| Compound | Case | Theory | Remark | Result |
|---|---|---|---|---|
| InGaZnO4 (amorphous, quench rate = 3 K/ps) | O atom (bonded to 2 In, 1 Ga and 1 Zn; 2.89 Å from the defect) at interstitial H (charge -1; as H on metal; nearest metals Zn at 1.5 Å, Ga at 2.5 Å, Ga at 2.7 Å, In at 2.9 Å and Ga at 3.0 Å) | DFT (r2SCAN) | such values missed their lab check; a learned potential made the glass; usually not the lowest form at this charge; includes a lasting rearrangement of the glass | quadrupole coupling C_Q of ¹⁷O 2.83 MHz; field-gradient asymmetry η 0.67 |
| amorphous Ga2O3 | O atom (bonded to 3 Ga; 2.61 Å from the defect) at an O vacancy (charge 0; the missing O was bonded to 3 Ga; nearest metals Ga at 1.6 Å, Ga at 1.6 Å, Ga at 1.9 Å, Ga at 3.4 Å and Ga at 3.5 Å) | HSE06 on r2SCAN geometries | such values missed their lab check; a learned potential made the glass | quadrupole coupling C_Q of ¹⁷O 4.76 MHz |
| amorphous In-Ga oxide (In:Ga = 1:1) | O atom (bonded to 2 In and 2 Ga; 3.37 Å from the defect) at an O vacancy (charge 0; the missing O was bonded to 1 In and 2 Ga; nearest metals Ga at 1.6 Å, In at 1.6 Å, Ga at 2.7 Å, Ga at 3.0 Å and In at 3.2 Å) | LAK on r2SCAN geometries | such values missed their lab check; a learned potential made the glass | quadrupole coupling C_Q of ¹⁷O 2.31 MHz |